Calculated properties

[r2SCAN+rVV10] otherwise clean Si(001)-2×1, with its top layer of Ge, reaction C2H5* → H* + C2H4(g) (β-hydride elimination; the group's β H atom goes to a surface Ge atom that is two bonds from its site) at the two atoms of one dimer (Ge-C2H5 and Ge-H), 2.36 nm² cell: d(H–Ge) at the TS (bond formed) = 1.60 Å, transition-state interatomic distance of the C–H bond broken in the reaction = 1.96 Å, R(Ge-C) in the transition-state geometry, shorter of the two bonds broken = 2.30 Å, transition-state interatomic distance of the Ge–C bond broken in the reaction, larger of two values = 3.19 Å, lower-bound estimate of the transition structure's imaginary frequency = 425 1/cm
[r²SCAN] V_O with added H near the a-Al2O3/a-InGaZnO4 interface, within non-crystalline Al2O3, 0.6 Å from interface no. 1 (remark: one site in one model; a lower structure may be missing; the passivant doesn't stay bonded at the defect; its depth differs with its charge; not checked against measurements): E_bind of H (isolated-atom reference, positive = stable against loss of the atom), EF at the amorphous InGaZnO4 VBM = 4.47 eV, E_bind of H (isolated-atom reference, positive = stable against loss of the atom), EF at mid-gap of amorphous InGaZnO4 = 3.72 eV, dissociation energy for release of a free H atom, EF = E_CBM of a-InGaZnO4 = 2.96 eV
[r2SCAN on HSE06 geometries] rutile TiO2 [P42/mnm], F on O's site, charge 0, spin 1/2, about Cs symmetry, nucleus: O with 3 Ti at 1.88 to 1.98 Å, 1.98 Å from the atom with the most spin (remark: the sign means little, as η is near 1): ¹⁷O nuclear quadrupole coupling e²Qq/h = 1.09 MHz
[r2SCAN ΔSCF] alpha-quartz SiO2 [P3221], P on Si's site next to a vacancy of Si, charge -3, atom: O with 1 P at 1.46 Å, 1.5 Å from the defect (remark: such values missed their lab check; an unsure alignment): change in oxygen 1s binding energy from its perfect-crystal value = -3.66 eV, initial-state contribution to the O 1s core-level shift relative to the perfect crystal = -3.41 eV
[a collision-limit estimate on ωB97M(2)//PBE0-D3(BJ)] gas-phase reaction Sn(NMe2)3 → Sn(NMe2)2 + NMe2 (remark: not checked against measurements): log₁₀ of the upper-bound high-pressure-limit rate coefficient in s⁻¹ at 200 °C = 10.4, log₁₀ of the upper-bound high-pressure-limit rate coefficient in s⁻¹ at 300 °C = 11.9, log₁₀ of the upper-bound high-pressure-limit rate coefficient in s⁻¹ at 400 °C = 13.0
[r2SCAN+rVV10] Ca and Hf co-doped wurtzite GaN (16.7% and 16.7% of cation sites, respectively), (0001) film, εxx = εyy = 0%, single SQS cell (Ga32Ca8Hf8N48): crystallographic density = 6.274 g/cm³, ω_eff,⊥ of the polar phonons (⊥ c) = 494 1/cm, effective polar phonon frequency along c = 429 1/cm
[harmonic transition-state theory on rev-vdW-DF2] ZnCl* dissociation to Zn* and Cl* on the Co(0001) surface (remark: this method missed its lab check on barriers; no saddle was found on the path): 200 °C forward rate constant, log10(k/s⁻¹) = 11.4, 300 °C forward rate constant, log10(k/s⁻¹) = 11.7, 400 °C forward rate constant, log10(k/s⁻¹) = 11.9, base-10 logarithm of the per-site reverse rate constant in s⁻¹ at 300 °C and unit coverages = 9.6
[HSE06] tetragonal ordered Ge0.25Si0.75 [P-4m2, #115], carbon interstitial defect, alloy with ordered site occupancies (remark: a lower state may be missing; this method missed its lab check): (+1/0) CTL above the VBM = 0.18 eV, (+1/0) CTL below the CBM = 0.75 eV
[B3LYP-D4/C-PCM] aqueous-phase scission of the Si-O linkage by HF in the Si(CH3)(OH)2-OSiH3 cluster representing a low-κ SiCOH dielectric, extra explicit waters: 3, etchant: 1 M, mechanism: associative (remark: this method missed its lab check): Gibbs energy change at 25 °C on going from the structure at the foot of the ωB97M-V barrier to the one at its top = 77.2 kJ mol⁻¹
[ωB97X-D3(BJ)] gaseous GeF4(thf)⁻, doublet, in loosely held pieces, anion of: tetrafluoro(tetrahydrofuran)germanium: Hirshfeld charge on Ge = 0.37 e, minimum Hirshfeld atomic charge q(F) = -0.34 e, highest Hirshfeld charge on any F atom = -0.29 e, unpaired spin population on germanium from Hirshfeld analysis = 0.62, minimum Hirshfeld atomic spin population ρs(F) = 0.04, most positive spin population of an individual fluorine atom from Hirshfeld analysis = 0.15
[ωB97X-D3(BJ)] gaseous ZrCp2⁻, quartet, anion of: bis(cyclopentadienyl)zirconium: shortest distance from the central zirconium atom to a ligand carbon atom = 2.457 Å, center-to-ligand d_max(Zr–C) = 2.515 Å, Cp–Zr–Cp bond angle = 148 deg
[HSE06] oxygen vacancy with 2 incorporated hydrogen atoms near the interface of amorphous SiO2 on amorphous InGaZnO4, within non-crystalline InGaZnO4, 6.4 Å from interface no. 1 (remark: one site in one model; the passivant doesn't stay bonded at the defect; its depth differs with its charge): total spin magnetic moment (q = +4) = 0.00 μB
[harmonic transition-state theory on r2SCAN+rVV10//rev-vdW-DF2] elementary step CHNH* → CNH* + H* on the Ru/Si-terminated (110) surface of RuSi in the CsCl structure type (remark: the same calculation in rev-vdW-DF2 missed its lab check on barriers): 200 °C forward rate constant, log10(k/s⁻¹) = 6.2, 300 °C forward rate constant, log10(k/s⁻¹) = 7.4, 400 °C forward rate constant, log10(k/s⁻¹) = 8.2, base-10 logarithm of the per-site reverse rate constant in s⁻¹ at 300 °C and unit coverages = 5.1
[ωB97X-D3(BJ)] gaseous WO2H2⁺, doublet, cation of: dihydridodioxotungsten: θ(O–W–O) = 104 deg
[RPBE] lone Mo adatom on the Sn-alloyed Ru(0001) surface, with Sn in 25% of top-layer sites (remark: the same calculation in r2SCAN+rVV10 missed its lab check on metal adatoms; the added element's arrangement is assumed): Ead, free-atom reference (negative for exothermic adsorption) = -4.322 eV
[r2SCAN molecular dynamics] uncovered Pt(111) substrate, one impact of a neutral 6.8 eV Xe atom, incidence angle 45° from the surface normal, impact parameters 1.40 and 1.12 Å to two top-layer Pt atoms, slab at 0 K, depth measured from the topmost host atom, positive inward (remark: one trajectory, not a mean): instantaneous separation r between the projectile and its nearest neighbour at 1.3 fs = 4.43 Å, instantaneous separation r between the projectile and its nearest neighbour at 24 fs = 3.89 Å, instantaneous separation r between the projectile and its nearest neighbour at 44.4 fs = 3.47 Å, instantaneous separation r between the projectile and its nearest neighbour at 64.8 fs = 3.12 Å, instantaneous separation r between the projectile and its nearest neighbour at 85.7 fs = 2.80 Å, instantaneous separation r between the projectile and its nearest neighbour at 107.9 fs = 2.46 Å
[LDA] Ce-doped polar orthorhombic ZrO2 (Pca2₁) with Ce on 6.25% of cation sites, (001) film, -3% biaxial strain, Zr30Ce2O64 SQS cell, homogeneous polarization switching with polar and spacer layers interchanged (remark: the same calculation in r2SCAN+rVV10 missed its lab check; real films switch at far lower fields): Ec (intrinsic, max. path slope, forward) = 11.9 MV/cm, ideal coercive field from the steepest point of the switching energy profile, backward = 12.0 MV/cm
[HSE06] beta-Si3N4, pair made of an aluminum atom occupying a silicon lattice site and a hydrogen interstitial defect, charge -1, spin 1/2, about Cs symmetry, nucleus: Si with 4 N at 1.73 to 1.74 Å, 2.74 Å from the atom with the most spin (remark: this charge is never the stable one): Voronoi atomic spin population ρ = -0.001 electrons, site-projected net spin of p character (PAW sphere) = -0.001 electrons, d contribution to the site's PAW-sphere spin magnetisation = -0.001 electrons
[binary-encounter-Bethe (BEB) theory on Hartree-Fock orbitals with an ωB97M-V threshold] gaseous PGMEA, name: 1-methoxy-2-propyl acetate: maximum total electron ionization cross section σ_max = 18.2 Å²
[r2SCAN+rVV10//rev-vdW-DF2] reaction SiH2Cl2* → SiH2Cl* + Cl* on Ni/Si-terminated NiSi(111) precovered with 1.9 acac per nm², 1.54 nm² cell, acac: acetylacetonate (remark: the same calculation in rev-vdW-DF2 missed its lab check on clean surfaces' barriers): reaction barrier measured from the adsorbed reactant = 0.14 eV, activation energy of the reverse reaction from the separately adsorbed products = 1.28 eV, apparent activation barrier, referenced to the gas-phase reactant = -0.52 eV
[LAK ΔSCF on r2SCAN geometries] amorphous SiO2 sandwiched between Ru(0001) electrodes with 1.1 additional O atoms/nm², Si atom (bonded to 3 O at 1.60 to 1.62 Å and 1 F at 1.61 Å; bonded to the added F; 2.9 Å into the amorphous SiO2 from the electrode's outer plane) at F on O's site (2.4 Å into the amorphous SiO2 from the electrode's outer plane) in a stack (remark: atoms' shifts narrowly missed their lab check; one small model of the interface; the shift's zero is unsure by a few tenths of an eV; the frozen core made Si's shifts 12% too large in test molecules): Si 2p core-level shift (CLS) referenced to the average binding energy 3 to 5.5 Å from the metal in amorphous SiO2 with the defect absent = -0.34 eV
[r²SCAN] Ge (Fd-3m) with As on 0.781% of the Ge sites (3.4×10²⁰ cm⁻³), periodic array of neutral dopants, at the undoped r2SCAN lattice, no spin-orbit coupling, conduction band edge taken at L (remark: not checked against measurements): Γ-valley offset from the conduction band edge in the undoped material = -0.062 eV, change with doping in the energy of the zone-centre valley relative to the conduction band edge = -0.017 eV, CBM-referenced energy of the pristine host's conduction valley at 0.81 of the Γ→X path = 0.346 eV, Δ-valley shift with respect to the CB edge due to doping (valley at 0.81 of Γ→X) = 0.006 eV
[r²SCAN] O vacancy defect near the interface of an amorphous Al2O3 film with a β-Ga2O3(-201) substrate, z = 1.9 Å into a-Al2O3 (z = 0 at interface 2), bonding neighbors: 3 Al (remark: one site in one model; one charge is only metastable; a lower structure may be missing; the same calculation in HSE06 missed its lab check): Fermi-level position of the +2/+1 charge-state crossover above the β-Ga2O3 VBM = 4.34 eV, Fermi-level position of the +2/0 charge-state crossover above the β-Ga2O3 VBM = 3.74 eV
[r2SCAN+rVV10] wurtzite ZnO with Mg on 33.3% of the cation sites, stress-free, one quasi-random Zn32Mg16O48 cell, single domain (remark: not checked against measurements): piezoelectric tensor component e33 = 1.45 C/m², piezoelectric tensor component e31 = -0.66 C/m², piezoelectric tensor component e15 = -0.49 C/m², piezoelectric stress constant e31,f of a clamped thin film = -1.47 C/m²